DFT results

When a neutral indium antisite on the antimony site (site 4 of 6) in In5Al3P2Sb6 (Pm, No. 6) (32-atom host supercell) is calculated with DFT (PBEsol), the mean outward shift of the defect site's first shell of neighbours is -0.004 Å and the largest shift of a host atom is 0.171 Å.